| Compound | Space group | System | Method | Remark | Result |
|---|---|---|---|---|---|
| O5PV(001) slab | #129 | - | r2SCAN | - | ionization potential (IP) 7.93 eV |
| Mo2Ta5 | #139 | - | r2SCAN | 60% if the elements aren't told apart | Wulff area ratio A_{hkl}/A_total for the dominant form 37.8 % |
| CdNi7C32O32 | R3 | - | G0W0 from r²SCAN (with r²SCAN's spin-orbit coupling added) | - | calculated spin-orbit-corrected G0W0 minimum direct gap 4.30 eV; calculated offset of the smallest direct gap above the band gap in G0W0 with SOC 0.00 eV |
| LiGeTe2 | P-1 | - | r2SCAN | - | calculated band gap E_g 0.69 eV |
| Y4Se3S2 | C2/m | (31-2) surface | PBEsol | - | vacuum work function 3.11 eV |
| pyrochlore O7Pt2Y2 | - | - | HSE06 | - | calculated band gap E_g 3.18 eV |
| Ni4Ir | I4/m | (121) surface | r2SCAN | - | E_ad (intact H2O, r2SCAN) -0.51 eV |
| Dy3InSe2 | #164 | - | r²SCAN+rVV10 | 4f moments left out | net spin moment 0.00 Bohr magnetons per atom |
| LuSc16In15O48 | R3 | - | r²SCANh | - | calculated band gap E_g 4.84 eV |
| YMoN2 | P2/c | - | r2SCAN | - | bulk elastic modulus 211 GPa |
| NaScP2S6 | Fdd2 | - | HSE06 | - | average volume per atom 26.0 Å^3/atom |
| Fe8VZr3 | #156 | - | r2SCAN | - | formation enthalpy -0.13 eV/atom |